Simulation summary

With DD-PBE0, we obtain for Ag3TlZrS4 [P-43m] a theoretical band gap of 3.10 eV.
With HSE06, we obtain for Pd7 Ta6 [R-3m] a theoretical band gap of 0.00 eV.
With M06-2X, we obtain for Ca3 Ga3 O14 Sb1 Si2 [P321] a theoretical band gap of 8.71 eV.
Calculations on Ca1 Fe2 Si2 [I4/mmm] (-3% uniaxial strain along [001], other dimensions held) with PBEsol yield a theoretical band gap of 0.00 eV.